zinc blende ZnO with Na on 8.33% of the cation sites and Y on 8.33% of the cation sites, stress-free, one quasi-random Zn40Na4Y4O48 cell by r²SCAN+rVV10 (remark: not checked against measurements) -> relative energy with respect to the wurtzite phase 19.7 meV per formula unit
layered hexagonal (held flat) GaN with Fe on 4.17% of the cation sites, stress-free, one quasi-random Ga46Fe2N48 cell by LDA (remark: not checked against measurements) -> relative energy with respect to the wurtzite phase 463.8 meV per formula unit
zb-GaN:Sr,Hf with Sr on 8.33% and Hf on 8.33% of cation sites, stress-free, one quasi-random Ga40Sr4Hf4N48 cell by GGA-PBEsol (remark: not checked against measurements) -> relative energy with respect to the wurtzite phase 25.9 meV per formula unit
Li-Ta co-doped h-BN-like GaN (16.7% Li, 16.7% Ta of cation sites), constrained to be planar, stress-free, one quasi-random Ga32Li8Ta8N48 cell by r²SCAN (remark: not checked against measurements) -> relative energy with respect to the wurtzite phase 173.6 meV per formula unit
cubic rocksalt (B1) ZnO with lithium and boron substituting 4.17% and 4.17% of the cations, respectively, stress-free, one quasi-random Zn44Li2B2O48 cell by LDA (remark: the same calculation in r2SCAN+rVV10 missed its lab check) -> relative energy with respect to the wurtzite phase 222.4 meV per formula unit
cubic rocksalt (B1) Al0.75Sc0.25N with magnesium and silicon substituting 2.08% and 2.08% of the cations, respectively, stress-free, one quasi-random Al34Sc12SiMgN48 cell by r²SCAN+rVV10 (remark: this method missed its lab check) -> relative energy with respect to the wurtzite phase 162.6 meV per formula unit
rock salt Al0.67Sc0.33N with P on 4.17% of the anion sites, stress-free, one quasi-random Al32Sc16P2N46 cell by GGA-PBEsol (remark: the same calculation in r2SCAN+rVV10 missed its lab check) -> relative energy with respect to the wurtzite phase 98.3 meV per formula unit
rock salt Zn0.67Mg0.33O with Li on 8.33% of the cation sites and compensating vacancies on 4.17% of the O sites, stress-free, one quasi-random Zn28Mg16Li4O46 cell by r²SCAN+rVV10 (remark: this method missed its lab check) -> relative energy with respect to the wurtzite phase -35.4 meV per formula unit
Sr-Ti co-doped h-BN-like GaN (4.17% Sr, 4.17% Ti of cation sites), constrained to be planar, stress-free, one quasi-random Ga44Sr2Ti2N48 cell by LDA (remark: not checked against measurements) -> relative energy with respect to the wurtzite phase 430.1 meV per formula unit
B3 (zinc blende) Zn0.67Mg0.33O with 2.08% of the anion sites substituted by Se, stress-free, one quasi-random Zn32Mg16O47Se cell by GGA-PBEsol (remark: not checked against measurements) -> relative energy with respect to the wurtzite phase 22.7 meV per formula unit
Zn-Hf co-doped h-BN-like Al0.67Sc0.33N (4.17% Zn, 4.17% Hf of cation sites), constrained to be planar, stress-free, one quasi-random Al28Sc16Hf2Zn2N48 cell by HSE06 on r²SCAN+rVV10 geometries (remark: not checked against measurements) -> relative energy with respect to the wurtzite phase 54.3 meV per formula unit
rock salt ZnO with Li on 16.7% of the cation sites and Sc on 16.7% of the cation sites, stress-free, one quasi-random Zn32Li8Sc8O48 cell by HSE06 on r²SCAN+rVV10 geometries (remark: the same calculation in r2SCAN+rVV10 missed its lab check) -> relative energy with respect to the wurtzite phase 31.8 meV per formula unit
Ga-Gd co-doped h-BN-like AlN (16.7% Ga, 16.7% Gd of cation sites), constrained to be planar, stress-free, one quasi-random Al32Ga8Gd8N48 cell by LDA (remark: not checked against measurements) -> relative energy with respect to the wurtzite phase 249.8 meV per formula unit
B3-type Zn0.67Mg0.33O:Sc with cation-site occupancies of 8.33% Sc and 4.17% compensating vacancies, stress-free, one quasi-random Zn26Mg16Sc4O48 cell by r²SCAN (remark: not checked against measurements) -> relative energy with respect to the wurtzite phase 58.2 meV per formula unit
cubic rocksalt (B1) AlN with zinc and tungsten substituting 12.5% and 4.17% of the cations, respectively, stress-free, one quasi-random Al40Zn6W2N48 cell by LDA (remark: the same calculation in r2SCAN+rVV10 missed its lab check) -> relative energy with respect to the wurtzite phase 205.4 meV per formula unit
Mg-Mo co-doped h-BN-like GaN (6.25% Mg, 2.08% Mo of cation sites), constrained to be planar, stress-free, one quasi-random Ga44Mg3MoN48 cell by GGA-PBEsol (remark: not checked against measurements) -> relative energy with respect to the wurtzite phase 391.2 meV per formula unit
layered hexagonal BeO doped with 33.3 cat% Zn, held flat, stress-free, one quasi-random Be32Zn16O48 cell by LDA (remark: not checked against measurements) -> relative energy with respect to the wurtzite phase 280.7 meV per formula unit
zb-AlN:Ca,Ge with Ca on 4.17% and Ge on 4.17% of cation sites, stress-free, one quasi-random Al44Ca2Ge2N48 cell by r²SCAN (remark: not checked against measurements) -> relative energy with respect to the wurtzite phase 62.6 meV per formula unit
Na-Al co-doped h-BN-like ZnO (8.33% Na, 8.33% Al of cation sites), constrained to be planar, stress-free, one quasi-random Zn40Na4Al4O48 cell by HSE06 on r²SCAN+rVV10 geometries (remark: not checked against measurements) -> relative energy with respect to the wurtzite phase 88.3 meV per formula unit
zb-AlN:Mg,Ge with Mg on 4.17% and Ge on 4.17% of cation sites, stress-free, one quasi-random Al44Mg2Ge2N48 cell by GGA-PBEsol (remark: not checked against measurements) -> relative energy with respect to the wurtzite phase 52.1 meV per formula unit
layered hexagonal (held flat) GaN with Ca on 25% of the cation sites and Nb on 12.5% of the cation sites, stress-free, one quasi-random Ga30Ca12Nb6N48 cell by GGA-PBEsol (remark: not checked against measurements) -> relative energy with respect to the wurtzite phase 189.6 meV per formula unit
zinc blende AlN with Li on 8.33% of the cation sites and Hf on 16.7% of the cation sites, stress-free, one quasi-random Al36Hf8Li4N48 cell by r²SCAN+rVV10 (remark: not checked against measurements) -> relative energy with respect to the wurtzite phase 125.8 meV per formula unit
cubic rocksalt (B1) AlN with boron and lanthanum substituting 8.33% and 8.33% of the cations, respectively, stress-free, one quasi-random Al40B4La4N48 cell by r²SCAN+rVV10 (remark: this method missed its lab check) -> relative energy with respect to the wurtzite phase 425.2 meV per formula unit
Sr-Sn co-doped h-BN-like GaN (4.17% Sr, 4.17% Sn of cation sites), constrained to be planar, stress-free, one quasi-random Ga44Sr2Sn2N48 cell by LDA (remark: not checked against measurements) -> relative energy with respect to the wurtzite phase 448.1 meV per formula unit
layered hexagonal (held flat) AlN with P on 4.17% of the anion sites, stress-free, Al48P2N46 cell by LDA (remark: not checked against measurements) -> relative energy with respect to the wurtzite phase 255.2 meV per formula unit
layered hexagonal (held flat) GaN with Zn on 8.33% of the cation sites and Sn on 8.33% of the cation sites, stress-free, one quasi-random Ga40Zn4Sn4N48 cell by r²SCAN+rVV10 (remark: not checked against measurements) -> relative energy with respect to the wurtzite phase 422.9 meV per formula unit
zb-AlN:Ca,Ge with Ca on 16.7% and Ge on 16.7% of cation sites, stress-free, one quasi-random Al32Ca8Ge8N48 cell by r²SCAN (remark: not checked against measurements) -> relative energy with respect to the wurtzite phase 53.6 meV per formula unit
cubic rocksalt (B1) AlN with strontium and hafnium substituting 12.5% and 12.5% of the cations, respectively, stress-free, one quasi-random Al36Sr6Hf6N48 cell by LDA (remark: the same calculation in r2SCAN+rVV10 missed its lab check) -> relative energy with respect to the wurtzite phase 252.6 meV per formula unit
layered hexagonal ZnS doped with 8.33 cat% Cd, held flat, stress-free, one quasi-random Zn44Cd4S48 cell by r²SCAN+rVV10 (remark: not checked against measurements) -> relative energy with respect to the wurtzite phase 333.6 meV per formula unit
layered hexagonal Zn0.67Mg0.33O doped with 4.17 cat% Be, held flat, stress-free, one quasi-random Zn30Mg16Be2O48 cell by LDA (remark: not checked against measurements) -> relative energy with respect to the wurtzite phase 65.7 meV per formula unit
cubic rocksalt (B1) ZnO with sodium and gallium substituting 16.7% and 16.7% of the cations, respectively, stress-free, one quasi-random Zn32Na8Ga8O48 cell by LDA (remark: the same calculation in r2SCAN+rVV10 missed its lab check) -> relative energy with respect to the wurtzite phase 48.3 meV per formula unit